At the r2SCAN level, Si_{Hf} in baddeleyite-type hafnium oxide (charge 0) shows a Bader charge of Hf (one atom 3.8 Å from the defect's centre) of 2.65 e.